DFT results

HSE06 hybrid DFT gives In2TiSe3 (No. 11) (with the lattice vectors of In2HfSe3) a calculated Eg (direct) of 0.463 eV.
AM05 predicts that TlCu7O4 (C2/m) has a calculated Eg (direct) of 0.620 eV.
HSE06 hybrid DFT predicts that RbKLi2Cd2Te4 (No. 21) has a calculated Eg (direct) of 2.231 eV, a hole effective mass (harmonic mean over directions) of 0.527 m₀, an isotropic shear modulus μ (Hill approximation) of 8.00 GPa, a Hill-averaged Young's modulus of 21.01 GPa, a Poisson's ratio (Hill) of 0.314 and a polycrystalline longitudinal sound velocity of 2.562 km s⁻¹.
r2SCAN0 gives C10H12N2 (No. 9) (pressurized to 2 GPa) a calculated Eg (direct) of 4.798 eV.